First-principles data

Task: estimate the ωB97M-V//PBE0-D3(BJ) result for the gas-phase reaction TeH(iBu) → Te + isobutane (remark: not checked against measurements; the products need a change of spin).
Answer: single-step enthalpy barrier at 298 K 160.0 kJ/mol, Gibbs free energy of activation at 298 K and 1 bar (one step) 160 kJ/mol, Gibbs free energy of activation at 500 K and 1 bar (one step) 161 kJ/mol and Gibbs free energy of activation at 700 K and 1 bar (one step) 163 kJ/mol

Task: estimate the r2SCAN-D4//ωB97X-D3(BJ) result for the gas-phase reaction MoOCl4 + cyclo[OSiH2OSiH2OSiH2] → MoO(OSiH2OSiH2OSiH2Cl)Cl3 (second reactant: a molecular model of a siloxane ring of three Si; surface modeled: silica) (remark: not checked against measurements).
Answer: activation enthalpy at 298 K relative to the separated reactants on the singlet surface 67.5 kJ/mol